First-principles data

- bare GaN(10-10) surface, ordered monolayer of the phosphonic acid C18H39O3P (R-PO(OH)2 → RPO3H* + H*, R = octadecyl, H* on a surface anion), Γ = 2.43 molecules nm⁻², 2/cell: rev-vdW-DF2 (remark: this kind of calculation missed its lab check; protons moved, so the layer isn't quite the equation's product) film thickness from the topmost atom of the uncoated substrate to the topmost atom of the monolayer, ignoring hydrogen 13.0 Å
- a free-standing (001) film of 6 cation layers cut from monoclinic (P21/c) Hf0.5Zr0.5O2, Hf and Zr in alternate planes, 2×1 cell, bare, doped with 2 Y for Hf and 1 O vacancy per 53 Å² cell, dopants in the second cation layer at the face with the lower vacuum level before doping: PBEsol on r2SCAN+rVV10 geometries (remark: the same calculation in r2SCAN+rVV10 missed its lab check) Y seg. energy vs. mid-slab position (favourable when negative) -0.121 eV per Y
- h-BN [P63/mmc], B on N's site next to interstitial H, at the measured lattice, charge +1: r2SCAN average partial charge from Bader analysis of 2 boron atoms 3.7 Å away from the defect center 2.22 e
- 8-formula-unit CaTiO3 perovskite supercell with 3 Nd substituted for Ca and 3 Al for Ti, one stress-free quasi-random supercell, space group: P1, pseudocubic axes: a ≤ b ≤ c, single domain, temperature: 0 K, strain: fixed: r2SCAN+rVV10 with PBEsol's Born charges and ε∞ (remark: this method missed its lab check; the perovskite cell's tilts and polarity may come from its cation order; the cell is polar, so this may be a frozen ferroelectric's response; r2SCAN+rVV10 overestimates undoped CaTiO3's permittivity) relative permittivity ε_r in the a direction from the D–E chord between ±1 MV/cm 60.6, induced dipole moment per unit volume along a at 1 MV/cm (stiffer bias polarity) 5.23 μC/cm2, a-axis stored energy density U at 1 MV/cm for the stiffer polarity 2.53 J/cm³, polarization change ΔP along a under 1 MV/cm applied in the dielectrically softer sense 5.33 μC/cm2, capacitive energy density at an a-axis electric field of 1 MV/cm with the softer polarity 2.58 J/cm³
- Mo [Im-3m], cleavage fracture on a (100) plane decorated with Cu_Mo substitutional defects, Cu coverage 2.52 atoms nm⁻² or 1 per 4 primitive 1×1 cells, no net cell charge, cleavage through a 1.58 Å interlayer gap: r2SCAN (remark: r2SCAN probably overstates the clean faces' magnetism) cleavage stress σ at an opening of 0.25 Å (unrelaxed) 26.9 GPa, cleavage stress σ at an opening of 0.45 Å (unrelaxed) 36.5 GPa, cleavage stress σ at an opening of 0.65 Å (unrelaxed) 39.0 GPa, cleavage stress σ at an opening of 0.9 Å (unrelaxed) 36.2 GPa, cleavage stress σ at an opening of 1.4 Å (unrelaxed) 25.4 GPa, cleavage stress σ at an opening of 2.2 Å (unrelaxed) 11.1 GPa
- decomposition of adsorbed Ir(CH2CHCH2)(CO)3 to adsorbed Ir(CO)3 and adsorbed CH2CHCH2 on the Ir(100) surface: rev-vdW-DF2 (remark: this method missed its lab check; it probably has a faster way to split) activation energy (E_a) relative to the adsorbed reactant state 0.39 eV, apparent activation energy relative to the gas-phase reactant -4.72 eV
- vacancy-compensated La-doped Pca2₁ HfO2, La on 12.5% of cation sites and vacancies on 3.12% of O sites, (001) thin film under +2% epitaxial strain, equal biaxial, one Hf28La4O62 SQS supercell, single-domain, Cartesian 1 along the longest lattice vector of the polar cell, 3 along +P with fluorite as the zero of polarization: r2SCAN (remark: not checked against measurements; the polar phase is strongly distorted) piezoelectric tensor element e33 -1.35 C m⁻², piezoelectric tensor element e31 -2.19 C m⁻², piezoelectric tensor element e32 -2.05 C m⁻², piezoelectric tensor element e15 -0.12 C m⁻², piezoelectric tensor element e24 0.15 C m⁻²
- β-Si3N4(0001) functionalized with NH2 at 6.0/nm² and NH at 6.0/nm², band of the antisymmetric C-H stretch of CH3 bonded to O (4 modes per cell) at the reacting site after the step N-H* + SiPh(OMe)3 → N-SiPh(OMe)2* + MeOH, 1.5 nm² surface cell: PBEsol (remark: such values missed their lab check in r2SCAN+rVV10; the product may have lower forms) intensity-weighted band centre (harmonic) 2992 cm-1
- amorphous mixed oxide of indium, gallium and zinc in the atomic proportions 2:3:1, Ga atom (bonded to 5 O; 3.05 Å from the defect) at an O vacancy (charge +2; the missing O was bonded to 1 In and 2 Ga; nearest metals Ga at 2.3 Å, Ga at 2.4 Å, In at 2.6 Å, Zn at 2.8 Å and Ga at 3.1 Å): r2SCAN (remark: such values missed their lab check; a learned potential made the glass; includes a lasting rearrangement of the glass) C_Q(⁷¹Ga) 15.2 MHz, electric-field-gradient (EFG) asymmetry η 0.30
- otherwise H-covered Si(110), band of the antisymmetric Sn-Cl stretch of Cl bonded to Sn (2 modes per cell) at the reacting site after the step SnCl4(g) → SnCl3* + Cl* (at two bonded surface atoms (bare Si and bare Si)), 1.3 nm² cell: r2SCAN+rVV10 (remark: the product may have lower forms) intensity-weighted band centre (harmonic) 354 cm-1, harmonic frequency ω of the deuterated analog (D for H) 354 cm-1
- theta-Al2O3, H interstitial neighboring the H interstitial, charge +1, spin 1/2, about C1 symmetry, nucleus: O with 3 Al at 1.77 to 1.87 Å, 2.19 Å from the atom with the most spin: r2SCAN on HSE06 geometries (remark: this charge is never the stable one) eQV_zz/h at the ¹⁷O nucleus 2.78 MHz, ∫(ρ↑ − ρ↓) dV over the atom's Voronoi cell 0.045 electrons
- interstitial Ge in amorphous AlN, +1 charge state, Fermi level at the middle of the gap, averaged over supercells using the most stable site in each: HSE06 on r2SCAN geometries (remark: not checked against measurements; a learned potential made the glass; charge or spin leaves the guest in some cells) solution energy relative to an isolated Ge atom -1.66 eV
- adsorbate-free Ge(100) with tilted dimers in a p(2×2) arrangement, band of the Ge-Cl stretch of Cl bonded to Ge (one mode per cell) at the reacting site before the step MoO2Cl* → MoO2* + Cl* (earlier: MoO2Cl2 dissociates at its bond to Cl), 1.3 nm² surface cell: r2SCAN+rVV10 (remark: not checked against measurements) out-of-plane IR intensity per cell 3.7 km/mol
- baddeleyite (ZrO2), C interstitial, overall spin moment 1 μB when the defect charge is +3, 0 μB when it is +2, metastable arrangement when it is +2: DD-r2SCAN (remark: one charge is never the lowest (negative U); such barriers missed their lab check, and real ones can be far lower) classical e⁻ capture barrier (CCD curve crossing, q_initial = +3) 0.35 eV, Marcus barrier for electron capture in charge state +3 0.18 eV
- cubic BAs [F-43m], Ge substitutional on B, spin magnetic moments of 0 and 1 μB in charge states +1 and 0, respectively: DD-r2SCAN configuration coordinate displacement ΔQ for the +1/0 transition 0.39 amu^½ Å, largest shift in atomic position between the relaxed +1 and 0 charge states 0.02 Å
- the aqueous oxidation of the Si-H bond of Si(CH3)3-H (a cluster model of hydrogen-rich SiC or SiCO) by H2O2, 3 further explicit waters, etchant at 1 mol/L, one-step oxidation: B3LYP-D4/C-PCM (remark: this method missed its lab check; B3LYP-D4 and ωB97M-V disagree, so the saddle may be misplaced) ΔG at 25 °C from the lower to the upper of the two points defining the ωB97M-V barrier 121.8 kJ/mol
- fluorinated (-111)-oriented slab of monoclinic HfO2 with 18.3 × 10¹⁴ fluorine atoms per cm², reaction Hf(NH3)* + NH3(g) → Hf(NH3)2* at a top Hf atom (originally bonded to 6 F; already out on the surface, 6.3 Å from its lattice site), 1.31 nm² supercell with the surface rebuilt: RPBE//r2SCAN+rVV10 (remark: not checked against measurements; the surface has many rebuilt forms, and lower ones may exist; the surface is metastable, as it has a lower form) reaction energy of the ligand's uptake -1.16 eV
- V_O–NH complex near the a-HfO2/monolayer WS2 interface, depth in a-HfO2 = 1.1 Å, relative to interface 1: TASK (remark: one site in one model; shallow levels aren't counted; the passivant doesn't stay bonded at the defect) stable defect charge at E_F = E_V of 1L-WS2 2 e, energetically favored charge state for a Fermi energy at the bottom of the conduction band of single-layer WS2 0.00 e
- α-cristobalite SiO2(101) surface with 4.9 single silanol groups per nm², band of the Si-O stretch of OH bonded to Si (mixed with the bend of OH bonded to Si; motion of the slab's own bonds; 5 modes per cell) at the reacting site before the step O-H* + Ru(EtCp)(dmpd) → O-Ru(EtCp)* + Hdmpd (dmpd = 2,4-dimethylpentadienyl), 1.6 nm² surface cell: PBEsol (remark: such values missed their lab check in r2SCAN+rVV10) intensity-weighted band centre (harmonic) 905 cm-1
- amorphous mixed oxide of indium, gallium and zinc in the atomic proportions 1:4:1, O atom (bonded to 3 Ga at 1.84 to 1.91 Å) (the highest in coupling of 3 such), melt-quench model no. 4, without defects: r2SCAN with semicore states (remark: such values missed their lab check; a learned potential made the glass) C_Q(¹⁷O) 6.44 MHz
- aqueous [Ni(NH3)3(H2O)3]³⁺, octahedral, doublet: ωB97M-V/SMD//B3LYP-D4 with 12 explicit outer waters Σq_IAO(outer H2O) 0.61 e
- GaAlAs2 (P-4m2) with C on 3.12% of the As sites (6.8×10²⁰ cm⁻³), ordered alloy, periodic array of neutral dopants, at the undoped r2SCAN lattice, no spin-orbit coupling: HSE06 on r2SCAN geometries (remark: this method missed its lab check) calculated Δ(E_C − E_V) on doping for the host-like band edges -0.057 eV
- missing O atom near the interface of noncrystalline SiO2 with the β-Ga2O3(010) surface, 2.4 Å into β-Ga2O3 from interface 1, site bonded to 4 Ga: TASK (remark: one site in one model; a metastable level in HSE06; the same calculation in HSE06 missed its lab check) (+2/+1) defect level above E_V of β-Ga2O3 2.99 eV, (+1/0) defect level above E_V of β-Ga2O3 2.23 eV
- HfSiO4 [I41/amd], La on Hf's site next to a vacancy of O, charge -2, spin 1/2, about Cs symmetry: PBEsol on HSE06 geometries summed spin population Σρ(Hf) 0.39 electrons, summed spin population Σρ(La) 0.19 electrons, summed spin population Σρ(O) 0.26 electrons, summed spin population Σρ(Si) 0.16 electrons